Calculated properties

Y3Sb2S in Immm by r2SCAN+rVV10 -> interband imaginary permittivity ε″ at 0.5 eV 8.1, interband imaginary permittivity ε″ at 0.75 eV 4.0, interband imaginary permittivity ε″ at 1 eV 2.3, interband imaginary permittivity ε″ at 1.25 eV 2.1, interband imaginary permittivity ε″ at 1.5 eV 4.1, interband imaginary permittivity ε″ at 2 eV 6.9
Ag2IrCl8 in C2/m by r2SCAN+rVV10 -> saturation magnetization 0.041 T
Nb3Ru2Au in P4/mmm by r2SCAN meta-GGA -> shear modulus G 73.4 GPa, Young's modulus 198 GPa, Poisson's ratio σ 0.35, D_calc 11.4 g/cm³, B 216 GPa, elastic anisotropy index Aᵁ 0.45
Ta4V2Ga3C3 in C2/c by r2SCAN meta-GGA -> bare plasma frequency ωpl 3.68 eV, vF,rms 3.74 ×10⁵ m/s, λ × ρ0 14.8 ×10⁻¹⁶ Ω m², minimum plasma energy ħω_p 2.14 eV, plasma frequency along the direction where it is highest 4.31 eV, resistivity–mean free path product along the best axis 11.3 ×10⁻¹⁶ Ω m²
CaNi3ZnAl in P2/m by r2SCAN meta-GGA -> bare conduction-electron plasma energy Ep 4.53 eV, minimum Drude plasma frequency over polarization directions 3.62 eV, lowest plasmon energy 13.05 eV, plasmonic FOM (−Re ε/Im ε) at 633 nm 0.36, absorptance averaged over the solar spectrum in the opaque limit 36 %, visible light transmittance of a 10 nm film 29 %
Rb2NaEuF6 in I4/m by r2SCAN meta-GGA -> minimum europium–fluorine bond distance d_min 2.21 Å, minimum sodium–fluorine bond distance d_min 2.27 Å, minimum rubidium–fluorine bond distance d_min 2.91 Å
KClF4 in I4/mcm by r2SCAN shifted to the HSE06 gap -> no(589 nm) 1.57, nc(589 nm) 1.77
TlCu2ZrF8 in C2/m by HSE06 hybrid DFT -> calculated band gap 0.5 eV